First-principles data

Compound & Symmetry & Case & Functional & Result \\
\hline
Ge1 Si2 & Pmna, #53 & - & r2SCAN & lattice constant a 3.900 Å; length of lattice vector b 11.71 Å; cell parameter along the c axis 5.501 Å \\
(11-20)-oriented ordered Mg$_{0.25}$Hg$_{0.25}$Zn$_{0.5}$S surface & R3m, #160 & 7.8 Å thick layer & HSE06 & surface energy γ 0.35 J m-2 \\
(010)-oriented ordered GeS$_{0.5}$Se$_{0.25}$Te$_{0.25}$ surface & P2$_{1}$/m, #11 & 9.8 Å thick layer & HSE06 & ionization potential 4.84 eV \\
HgSb2 & I41/amd & (110) surface, 8.2 Å film & r2SCAN & surface energy γ -0.01 J m-2 \\